First-principles data

crystal & space group & method & interband ε$_{2}$ averaged over 800–2500 nm \\
\hline
Ca$_{3}$AgIn$_{3}$Si$_{2}$ & P$\bar{6}$2m & DFT (r2SCAN) & 24 \\
TiPd$_{6}$Sb & P4/mmm & DFT (r2SCAN) & 42 \\
FeNi$_{4}$Cu$_{3}$ & I4/mmm & DFT (r2SCAN) & 45 \\
Y$_{2}$ZnSnGe & Pmmn & DFT (r2SCAN) & 23 \\
GaZr$_{4}$S$_{8}$ & R$\bar{3}$m & r2SCAN+rVV10 & 4.3 \\
UFeGeN & P4/nmm & DFT (r2SCAN) & 28 \\
LaYRh$_{2}$In$_{4}$ & Amm2 & DFT (r2SCAN) & 31 \\
YTaPt$_{6}$ & P4/mmm & DFT (r2SCAN) & 21 \\
orthorhombic SmBCO & - & DFT (r2SCAN) & 6.8 \\
NiRhPt2 & Cmmm & DFT (r2SCAN) & 57 \\
LaCo$_{3}$Ni$_{2}$ & P6/mmm & DFT (r2SCAN) & 39 \\
Ta$_{2}$Rh$_{5}$Al & Pbam & DFT (r2SCAN) & 33 \\
Sr$_{2}$Cu$_{3}$AlGe$_{4}$ & P$\bar{4}$m2 & DFT (r2SCAN) & 18 \\
SrTcPH & P4/nmm & DFT (r2SCAN) & 9.0 \\
Sc$_{3}$PdGa$_{3}$Ge$_{2}$ & P$\bar{6}$2m & DFT (r2SCAN) & 23 \\
Sn$_{2}$AsP & Amm2 & DFT (r2SCAN) & 1.7 \\
TiNb$_{2}$S$_{6}$ & C2/m & r2SCAN+rVV10 & 8.5 \\
Ti$_{3}$Rh$_{2}$Pd$_{3}$ & P$\bar{6}$2m & DFT (r2SCAN) & 48 \\
Ca$_{3}$Cu$_{2}$Si$_{3}$ & Cmcm & DFT (r2SCAN) & 17 \\
La$_{2}$TiRh$_{4}$Ge$_{3}$ & P$\bar{4}$m2 & DFT (r2SCAN) & 33 \\
Pd$_{5}$Si & Cmcm & DFT (r2SCAN) & 46 \\
ScHf$_{2}$Sb & Cmcm & DFT (r2SCAN) & 28 \\
Pd4Cu5As & C2/m & DFT (r2SCAN) & 44 \\
Ta$_{2}$IrTe$_{6}$ & C2/m & r2SCAN+rVV10 & 23 \\
AlHf$_{4}$N$_{2}$S & P$\bar{6}$m2 & DFT (r2SCAN) & 33 \\
Pt & I4/mmm & DFT (r2SCAN) & 73 \\
Hf$_{5}$AlSn$_{2}$ & I4/mcm & DFT (r2SCAN) & 37 \\
ScPd$_{3}$Zn$_{2}$ & Cmmm & DFT (r2SCAN) & 32 \\
Ag2Au9Ga4 & P-3m1 & DFT (r2SCAN) & 37 \\
BaSr$_{2}$Zn$_{2}$Si$_{2}$ & R$\bar{3}$m & r2SCAN+rVV10 & 13 \\
Ta$_{4}$ZnSi & I422 & DFT (r2SCAN) & 29 \\
Ba$_{3}$Pt$_{2}$Sb$_{4}$ & C2/m & r2SCAN+rVV10 & 13 \\